Computed values

1. free-standing SnO$_2$ in the rutile structure (P42/mnm, (110) slab, thickness = 4 cation layers), +2% in-plane biaxial strain, unpassivated: r2SCAN+rVV10 (remark: not checked against measurements; the k-mesh can miss a band edge) depth of the bulk conduction band minimum below the mean vacuum level of the two faces 6.69 eV
2. splitting of adsorbed Al(CH$_3$CH(CH$_2$)CH$_3$)3F into surface-bound Al(CH$_3$CH(CH$_2$)CH$_3$)3 and one fluorine adatom on the aluminum-terminated (110) face of Al$_3$Ti: RPBE//rev-vdW-DF2 (remark: this method puts whole depositions too far uphill) reaction energy relative to isolated adsorbed species, without coadsorbate interactions 0.67 eV
3. ZnInGaO$_4$ (space group No. 160), Gd$_\text{Zn}$: r2SCAN gadolinium Bader net charge at a total defect charge of +1 2.13 e
4. Mo (space group No. 229), free-standing 2.28 nm thick (111) film, 25-atomic-layer film with current flowing along [10$\bar{1}$] at 300 K: RPBE on rescaled r2SCAN geometries (remark: not checked against measurements) width-normalized ballistic conductance 14.3 G₀/nm, ballistic conductance per unit cross-sectional area 0.484 ×10¹⁵ S/m², ballistic conductance per unit area normalised by its bulk value 0.414, σ/σ$_{bulk}$ (same constant τ) 0.170
5. glassy Si$_2$N$_2$O, one H2O molecule, at one cell's limiting aperture, a ring window of 7 Si, 5 N and 2 O atoms, centered 1.89 Å from the closest atom of the undeformed glass, nearest contact H–O 1.29 Å: rev-vdW-DF2 on r2SCAN+rVV10 geometries (remark: not checked against measurements; a learned potential made the glass; for the intact gas, which may also react with the glass) gas permeation barrier, taken as the maximum insertion energy along the easiest path through the glass with respect to the free gas 2.76 eV, diffusion barrier (highest point on the lowest-barrier path through the glass, relative to the lowest-energy site) 3.39 eV
6. gaseous [In(SiH3)3]2: PBE0-D3(BJ) μ 1.36 D, energy of the highest occupied molecular orbital -7.03 eV, calculated energy difference between the LUMO and the HOMO 5.21 eV, ZPE 383.2 kJ/mol, standard absolute molar entropy, 298 K 682 J/(mol K), harmonic ν̃ of the most intense IR band 832 cm^-1
7. bare ruthenium(0001), reaction SiMe3(NHSiMe3) → hmds* + H* (by N-H scission; SiMe3(NHSiMe3) = hexamethyldisilazane), in-plane cell area 1.01 nm², pressure of the gas 10 Pa: transition-state theory on optB88-vdW//r2SCAN+rVV10 (remark: r2SCAN+rVV10 missed its lab check on sticking probabilities; with estimated vibrations) common logarithm of the forward reaction rate coefficient (per second, from the adsorbed state) at 250 °C -0.2
8. He–Rb pair (neutral atoms, isolated), lowest electronic state found, classical scattering, repulsive part of the potential, vs. center-of-mass energy: scalar-relativistic MP2 (remark: not checked against measurements) diffusion cross section at 100 eV 1.69 Å², diffusion cross section at 300 eV 0.793 Å², diffusion cross section at 1000 eV 0.288 Å², diffusion cross section at 3000 eV 0.0998 Å²
9. bare amorphous HfO$_2$ surface, reaction [C4H9S]* + MoO2Cl2 → Cl* + [C4H9S]MoO2Cl at a full inhibitor layer of butanethiol (bound by BuSH → C4H9S* + H*; 0.8 per nm²), 1.19 nm² of surface per supercell: r2SCAN+rVV10 (remark: an unconfirmed saddle; one patch of a glass that a learned potential made) Bader charge on the reacting Hf atom in the transition state 2.67 e, Bader charge on the reacting S atom in the transition state -0.23 e, Bader charge on the reacting Mo atom in the transition state 2.38 e, Bader charge on the reacting Cl atom in the transition state -0.68 e
10. peracetic acid-mediated oxidation of the Ge–H bond of Ge(GeH$_3$)$_2$(SiH$_3$)-H (a molecular model of SiGe) in water, single-step oxidation in 1 M etchant, 3 extra water molecules treated explicitly: ωB97M-V/SMD//B3LYP-D4 (remark: this method missed its lab check; probably too high, as this functional overestimates saddles with a long O-O bond) electronic energy of the transition state relative to the separated reactants (Ge-O forms, H-O forms, Ge-H breaks and O-O breaks) 72.4 kJ/mol
11. gas-phase dissociation Si(NiPr2)⁺ → Si + NiPr2⁺ (rearranged): ωB97M-V//ωB97X-D3(BJ) (remark: not checked against measurements) dissociation energy at 0 K 3.31 eV
12. the bcc Mo(110) / 4 atomic planes of bcc Nb(110) / bcc Mo(110) junction, listed from the bottom up, strained by up to 3.1%, close-packed rows parallel: r2SCAN + Landauer transport (remark: this method missed its lab check on sharp joins of pure metals; an idealized interface) RA product 0.926 fΩ m², ⟨R⟩, average electron reflection probability 51.1 %, area-normalised Landauer conductance, G/A 0.5516 ×10¹⁵ S/m²
13. elementary step AlCl3* + ScCl3* → AlCl4* + ScCl2* on Al/Sc-terminated Al3Sc(111): optB88-vdW//rev-vdW-DF2 (remark: this method puts whole depositions too far uphill) reaction energy relative to isolated adsorbed species, without coadsorbate interactions 1.25 eV
14. YNiSi$_3$ (space group No. 65), at the r2SCAN equilibrium geometry, lattice constants ordered a < c < b: LAK + Boltzmann transport with a constant mean free path (remark: the same calculation in r2SCAN missed its lab check; a component's sign depends on the scattering that is assumed; so anisotropic that a polycrystal's value can lie far from the mean) ordinary Hall effect (OHE) coefficient in a weak a-axis magnetic field at 295 K (negative for electrons) -0.606 ×10⁻¹⁰ m³/C, ordinary R$_H$ at 295 K (H ∥ b, low-field limit, negative if electron-like) 4.84 ×10⁻¹⁰ m³/C, low-field ordinary Hall coefficient R$_H$ at 295 K for B ∥ c -3.53 ×10⁻¹⁰ m³/C, orientationally averaged weak-field ordinary Hall coefficient at 295 K 0.235 ×10⁻¹⁰ m³/C
15. Ni adatom on Ni(111): RPBE (remark: the same calculation in r2SCAN+rVV10 missed its lab check on metal adatoms) ΔE$_{ads}$ from the free atom (negative = exothermic) -3.113 eV
16. SiI$_2$OH(a) → SiIOH(a) + I(a) on the Si-terminated (112) face of the tetragonal polymorph of MoSi$_2$: harmonic transition-state theory on r2SCAN+rVV10//rev-vdW-DF2 (remark: the same calculation in rev-vdW-DF2 missed its lab check on barriers) log10 of the rate constant of the forward reaction in s⁻¹ at 200 °C 10.4, log10 of the rate constant of the forward reaction in s⁻¹ at 300 °C 10.8, log10 of the rate constant of the forward reaction in s⁻¹ at 400 °C 11.0, log10 k$_b$ (s⁻¹ per site, unit coverages) at 300 °C 7.9